First-principles data

As3 Mn2 Ni3 [P6₃/mcm] | DFT-r2SCAN | maximum on-site magnetic moment 3.81 Bohr magnetons | saturation magnetization 0.80 T | magnitude of the spin polarization at the Fermi level 5 % | energy by which FM order is favored over the best competing order 18 meV per magnetic atom
Mn1 Ni1 Sc1 [Imma] | DFT-r2SCAN | maximum on-site magnetic moment 3.29 Bohr magnetons | saturation magnetization 0.78 T | magnitude of the spin polarization at the Fermi level 38 % | energy by which FM order is favored over the best competing order 37 meV per magnetic atom
AgMnF6 [P-1] | r2SCAN+U | maximum on-site magnetic moment 2.46 Bohr magnetons | saturation magnetization 0.23 T | energy by which FM order is favored over the best competing order -18 meV per magnetic atom
Fe1 O6 Pb2 Sb1 [Amm2] | r2SCAN+U | maximum on-site magnetic moment 3.86 Bohr magnetons | saturation magnetization 0.00 T | energy by which FM order is favored over the best competing order -226 meV per magnetic atom
Be1 Br6 Cr1 Cs2 [P2₁/m] | r2SCAN+rVV10 | maximum on-site magnetic moment 3.52 Bohr magnetons | saturation magnetization 0.00 T | energy by which FM order is favored over the best competing order -8 meV per magnetic atom
U2As [Pnma] | DFT-r2SCAN | maximum on-site magnetic moment 1.70 Bohr magnetons | saturation magnetization 0.00 T | magnitude of the spin polarization at the Fermi level 0.0 % | energy by which FM order is favored over the best competing order -13 meV per magnetic atom
Gd1 N1 O3 W1 [Cc] | r2SCAN+rVV10 | maximum on-site magnetic moment 6.89 Bohr magnetons | saturation magnetization 0.00 T | energy by which FM order is favored over the best competing order -1 meV per magnetic atom
Cu1 F7 K1 Mn1 [Imma] | r2SCAN+U | maximum on-site magnetic moment 2.53 Bohr magnetons | saturation magnetization 0.00 T | energy by which FM order is favored over the best competing order -9 meV per magnetic atom
Mg1 Mn2 N2 [C2/m] | r2SCAN+rVV10 | maximum on-site magnetic moment 2.91 Bohr magnetons | saturation magnetization 0.00 T | magnitude of the spin polarization at the Fermi level 0.0 %
B2 Ge1 Mn1 O6 [R3̄] | r2SCAN+U | maximum on-site magnetic moment 4.34 Bohr magnetons | saturation magnetization 0.00 T | energy by which FM order is favored over the best competing order -1 meV per magnetic atom
As2 Cr1 La1 [P4/nmm] | DFT-PBE | maximum on-site magnetic moment 2.78 Bohr magnetons | saturation magnetization 0.00 T | magnitude of the spin polarization at the Fermi level 0.0 % | energy by which FM order is favored over the best competing order -286 meV per magnetic atom
Gd3MgAu4 [Im-3m] | r2SCAN+rVV10 (remark: the magnetic order is undecided) | maximum on-site magnetic moment 7.15 Bohr magnetons | saturation magnetization 1.47 T | magnitude of the spin polarization at the Fermi level 1 % | energy by which FM order is favored over the best competing order 0.0 meV per magnetic atom